Calculated properties

formula  space group  theory  calculated band-gap energy [eV]
RbKCdSn  Amm2  r2SCAN0  1.04